Simulation summary

Task: estimate the HSE result for manganese diselenide [Cmmm, #65].
Answer: total magnetic moment per atom 0.00 Bohr magnetons per atom
In the lab, MnSe2 (P-3m1) shows a saturation moment per atom of 1.3 μB (monolayer, film, approximate, MBE-grown on GaSe-seeded GaAs).

Q: What does DFT-LDA give for RhSn2 [Cmce, #64] ([100] axis strained uniaxially by +1%) (remark: doubtful: the average over energy may be far from the value at the Fermi level itself, and can even change the other way)?
A: The average DOS within approximately ±0.4 eV of the Fermi level is 0.385 states/eV per atom.

Q: What does GGA-PBEsol give for Nb3CrAl2Ge2 [P3m1] (remark: not the ground state)?
A: The cell volume per atom is 15.9 A^3/atom.

Task: estimate the WC result for HfFe5 [F-43m, #216] (-2% isotropic strain within the (001) plane).
Answer: average DOS within approximately ±0.2 eV of the Fermi level 1.021 states/eV per atom, spin polarization around the Fermi energy -26.47 % and maximum local spin moment 2.696 μ_B

Task: estimate the r²SCAN result for Pb5S2SeTe2 [I4mm, #107] (P = 6 GPa).
Answer: cell volume per atom 27.8 A^3/atom

Task: estimate the r²SCAN result for Ga2NP [Pmn21, #31].
Answer: θ_D from elastic constants 506.8 K

Task: estimate the MACE-MPA-0 (machine-learned potential) result for ZrRuMnAl [F-43m, #216] (remark: without LO-TO splitting).
Answer: highest optical phonon frequency at Γ 281 cm^-1

Q: What does SevenNet-0 (machine-learned potential) give for YGaN2 [R-3m] (remark: without LO-TO splitting)?
A: The highest optical phonon frequency at Γ is 552 cm^-1.

Task: estimate the HSE result for TiPd4Ge3 [I4/mmm, #139].
Answer: calculated energy band gap 0.00 eV

Q: What does r²SCAN give for YPdAl5 [P4/mmm, #123] ([100] axis strained uniaxially by +0.5%)?
A: The lattice parameter c is 6.868 Å, the mass per unit volume is 4.287 g/cm3, the ⟨d_NN⟩ is 2.679 Å, the shortest Y–neighbor distance in the first coordination shell is 2.976 Å, the maximum first-shell bond length around yttrium is 3.052 Å and the average Poisson strain is -0.075 %.

Q: What does GFN1-xTB (tight binding) give for Ag4Cl2IBr [Fmm2, #42]?
A: The cell volume per atom is 30.7 A^3/atom.

Task: estimate the HSE06+BSE result for MgCdC2O6 [R-3, #148] (cell parameters taken from MgFeC2O6).
Answer: lowest direct exciton binding energy 2.640 eV, lowest optically allowed excitonic transition energy 5.611 eV and real part of the complex refractive index at 589 nm with excitonic effects 1.803

Task: estimate the HSE result for Y2C3N6 [C2/m] (+2% uniaxial strain along [010]).
Answer: cell parameter a 14.19 Å, unit-cell parameter b 3.861 Å, lattice parameter c 5.195 Å, mass per unit volume 3.495 g/cm3, ⟨d_NN⟩ 1.421 Å and shortest Y–neighbor distance in the first coordination shell 2.331 Å

Q: What does DFT-LDA give for KCrF6 [R-3] (spins parallel)?
A: The maximum local spin moment is 0.797 μ_B.

Q: What does r²SCAN give for magnesium metasilicate ilmenite ([1-100] axis strained uniaxially by -4.5%)?
A: The conduction-band effective mass is 0.41 m0.

Task: estimate the r²SCAN result for Ce2Rh3Al [R-3m] (on the lattice of La2Rh3Al).
Answer: average DOS within approximately ±0.2 eV of the Fermi level 1.212 states/eV per atom, spin polarization around the Fermi energy 60.54 % and maximum local spin moment 0.749 μ_B

Task: estimate the HSEsol result for thallium hexafluoroantimonate [R-3, #148] (cell parameters taken from TlUF6).
Answer: calculated E_g^dir 5.737 eV

Task: estimate the rev-vdW-DF2 result for CsCl-type InY.
Answer: bulk elastic modulus 61 GPa

Q: What does r²SCAN give for Ge5S2SeTe2 [I4mm]?
A: The cell volume per atom is 24.0 A^3/atom.

Q: What does PBEsol+DMFT give for Cr2PdB2 [Immm, #71] (remark: not the ground state)?
A: The maximum long-time d-shell magnetic moment in the paramagnetic phase is 0.431 μ_B, the max. instantaneous d moment is 2.053 μ_B and the ratio of the quasiparticle effective mass to the band mass is 1.425.

Q: What does r²SCAN give for GeBi3O7 [C2221] (on the lattice of SnBi3O7)?
A: The ⟨d_NN⟩ is 2.100 Å and the avg. NN distance at the Ge site (6 neighbors) is 1.968 Å.

Task: estimate the MS2 result for Ca2HgO2I2 [C2/m, #12] (remark: doubtful: it includes the strain energy of another functional's geometry).
Answer: enthalpy of formation -1.87 eV/atom

Q: What does GGA-PBEsol give for Hf2RuGe2 [P4/mbm, #127]?
A: The average DOS within approximately ±0.2 eV of the Fermi level is 0.311 states/eV per atom, the G_VRH is 82.97 GPa, the Hill Young's modulus E_H is 215.3 GPa, the elastic tensor component C11 is 259.5 GPa, the elastic tensor component C12 is 184.3 GPa and the elastic tensor component C13 is 117.2 GPa.

Q: What does TASK give for naphthalene (C10H8) (P = 0.5 GPa) (remark: doubtful)?
A: The orientationally averaged effective hole mass (harmonic average) is 3.143 m0.

Task: estimate the WC result for Au2CuGa4 [C2/m, #12] (P = 1 GPa).
Answer: average DOS within approximately ±0.2 eV of the Fermi level 0.322 states/eV per atom

Task: estimate the r²SCAN result for Ti3VMo4Pd4 [Amm2, #38].
Answer: mass per unit volume 9.112 g/cm3 and ⟨d_NN⟩ 2.623 Å

Task: estimate the PBEsol+DMFT result for CoAg [P21/m, #11].
Answer: calculated energy band gap 0.00 eV

Q: What does GGA-PBEsol give for LiMnAu2 [Fm-3m, #225] (up-up-down-down antiferromagnetic order) (remark: doubtful)?
A: The relative total energy (ferromagnetic start = 0) is 25.53 meV per Mn atom.

Task: estimate the GGA-PBEsol result for In3Al2N2P3 [R3m, #160] (-1% isotropic strain within the (0001) plane).
Answer: energy relative to the unstrained structure 2.218 meV/atom and average of the two in-plane principal stresses (tension taken as positive) -1.793 GPa

Q: What does PBEsol+DMFT give for Mo2CuCo5 [Amm2, #38]?
A: The maximum long-time d-shell magnetic moment in the paramagnetic phase is 0.210 μ_B, the max. instantaneous d moment is 1.778 μ_B and the ratio of the quasiparticle effective mass to the band mass is 1.425.

Task: estimate the r²SCAN result for Zr2Ti3Ge4 [P21/c, #14] (P = 2 GPa).
Answer: maximum first-shell bond length around titanium 3.248 Å and relative change in volume ΔV/V_0 -1.364 %

Task: estimate the GGA-PBEsol result for Zr2Ta2C3 [C2/m].
Answer: average DOS within approximately ±0.2 eV of the Fermi level 0.303 states/eV per atom, G_VRH 137.2 GPa, Hill Young's modulus E_H 343.4 GPa, Poisson's ratio (Hill) 0.252, longitudinal wave velocity of the polycrystalline aggregate 6.299 km s⁻¹ and transverse wave speed c_T in a polycrystalline solid 3.629 km s⁻¹